Computed values

ilmenite TiFeO₃ was studied in vdW-DF-cx, where its DOS within ~0.4 eV of E_F equals 0.387 states/eV per atom, its spin polarization near E_F equals -99.65 % and its largest atomic spin magnetic moment equals 3.567 Bohr magnetons. As measured, it has an ordered moment of 4 μB (for Fe, approximate, neutron diffraction).

InAlO3 [R32] was studied in PBEsol, where its static relative permittivity equals 13.

Within PBEsol, neutral antisite Ge on the Si sublattice in Ge₃Si [R3m, No. 160] (Ge-rich case, periodic cell with 28 atoms) is found to have a formation enthalpy of 0.0 eV.

Ba incorporated on the K sublattice in phase III potassium nitrate (1 out of 7) was studied in r²SCAN (remark: doubtful), where its substitution energy E_sub equals -1.3 eV.

zinc blende SiGe(110) surface (H-capped slab of thickness 5.9 Å) was studied in PBEsol, where its VBM depth below vacuum equals 4.7 eV.

alumina(112̄0) surface [R3̄, No. 148] (d_slab = 4.8 Å) was studied in HSE06@PBE, where its calculated minimum vertical band gap equals 5.305 eV. Experimentally, bulk Al2O3 (α, R-3c) has a band gap of 8.7 eV (single crystal).

Within PBEsol, Ba₂Pd₄BiAs₃ [I4mm, No. 107] is found to have a V/N of 23 Å³ per atom.

Within PBE+D3(BJ), SnGeSb₄Te₈ [Cm, No. 8] is found to have a V/N of 31 Å³ per atom.

B incorporated on the Si sublattice (site 2 of 3) in SnSiGe₂ [P3m1, No. 156] (1 out of 9) was studied in PBEsol, where its cell length a equals 4.050 Å, its unit-cell edge length c equals 20.38 Å, its average bond length at the dopant site (4 nearest neighbors) equals 2.172 Å and its relative change in volume per atom equals -2.578 %.

Within SevenNet-0 (machine-learned potential), La2InGaO6 [R-3] is found to have a maximum zone-centre phonon frequency ω_max of the modelled cell of 625.2 cm⁻¹.

HZO(110) surface [I4₁/a, No. 88] (d_slab = 3.6 Å) was studied in PBE0@PBE, where its VBM depth below vacuum equals 7.6 eV.

SrAl2Ga2 [I4/mmm] was studied in PET-OMat-S (machine-learned potential), where its heat of formation equals -0.4 eV atom⁻¹.